Calculated properties

We ran GGA-PBE on monoclinic AlBN2 in Cm ((001) in-plane biaxial strain of -1%) and found that its strain energy per atom is 3.085 meV per atom and its mean biaxial stress (tension positive) is -5.471 GPa. We ran PET-OMAD-S (machine-learned potential) on monoclinic NiCoSi4 in C2/m (-4.5% biaxial (010) strain at constant perpendicular cell length) and found that its strain energy per atom is 72.36 meV per atom and its mean biaxial stress (tension positive) is -23.09 GPa. When monoclinic ordered MgS0.25Se0.75 in Pm (uniaxial [001] strain of -3.6%) is calculated with GGA-PBEsol, the strain energy per atom is 4.256 meV per atom and the uniaxial stress (+ tensile, − compressive) is -1.422 GPa. When monoclinic VCl2 in C2/m ((001) in-plane biaxial strain of +0.75%) is calculated with PET-OMat-S+D3(BJ) (machine-learned potential) (remark: doubtful: it relaxed to a cell whose proportions differ from the given one's by over 8%), the strain energy per atom is 0.556 meV per atom and the mean biaxial stress (tension positive) is 0.623 GPa. We ran Tersoff (force field) on rhombohedral ordered Ge0.6Si0.4 in R3m ((0001) in-plane biaxial strain of -2.4%) and found that its strain energy per atom is 15.89 meV per atom and its mean biaxial stress (tension positive) is -5.077 GPa. When trigonal ordered Sn0.5Ge0.25Si0.25 in P3m1 ((0001) in-plane biaxial strain of +1.5%) is calculated with LAK, the strain energy per atom is 5.217 meV per atom and the mean biaxial stress (tension positive) is 1.879 GPa. When monoclinic ordered In0.75Al0.25N in C2/m (uniaxial [001] strain of +2%) is calculated with GGA-PBEsol, the strain energy per atom is 2.881 meV per atom and the uniaxial stress (+ tensile, − compressive) is 3.998 GPa. When rhombohedral ZnCdSi2O6 in R3 (+4.5% biaxial (0001) strain at constant perpendicular cell length) is calculated with GGA-PBEsol, the strain energy per atom is 55.42 meV per atom and the mean biaxial stress (tension positive) is 18.74 GPa. When zinc-blende BAs ((001) in-plane biaxial strain of +1%) is calculated with GFN1-xTB (tight binding), the strain energy per atom is 2.574 meV per atom and the mean biaxial stress (tension positive) is 3.101 GPa. When InS in Pnnm (+3.6% biaxial strain in the (100) plane) is calculated with MACE-MPA-0 (machine-learned potential) (remark: doubtful: it relaxed to a cell whose proportions differ from the given one's by over 8%), the strain energy per atom is 13.55 meV per atom and the mean biaxial stress (tension positive) is 2.567 GPa. We ran GGA-PBEsol on orthorhombic AuSi2N3 in Cmc2_1 (+2.4% biaxial (100) strain at constant perpendicular cell length) and found that its strain energy per atom is 13.29 meV per atom and its mean biaxial stress (tension positive) is 8.403 GPa. We ran EAM (force field) on monoclinic FeCo in C2/m (uniaxial [010] strain of +4.5%) and found that its strain energy per atom is 12.57 meV per atom and its uniaxial stress (+ tensile, − compressive) is 8.187 GPa.